{"compound": "amorphous SiO2 with 4.1 OH per nm²", "system": "reaction [C2H2N3]* + Hf(NMe2)4 → NMe2* + [C2H2N3]Hf(NMe2)3 (Hf(NMe2)4 = tetrakis(dimethylamido)hafnium) at a full inhibitor layer of 1,2,4-triazole (bound by triazole + OH* → C2H2N3* + H2O; 3.4 per nm²), less one molecule per cell,, 1.45 nm² cell, gas at 10 Pa", "method": "transition-state theory on ωB97M-V//r2SCAN+rVV10", "remark": "not checked against measurements; one patch of a glass that a learned potential made; the slab has a lower form; with estimated vibrations", "log10 of the net rate per site in s⁻¹ at 150 °C, for this reaction in the absence of competing ones": 4.1, "log10 of the net rate per site in s⁻¹ at 250 °C, for this reaction in the absence of competing ones": 2.9, "log10 of the net rate per site in s⁻¹ at 350 °C, for this reaction in the absence of competing ones": 1.7}